DFT results

PbTiO<sub>3</sub> (space group P2<sub>1</sub>/m) by r²SCAN+SOC → calculated bandgap 3.17 eV
LaPtSn<sub>2</sub>Si (space group I4mm) by DFT-HSE06 → calculated bandgap 0.00 eV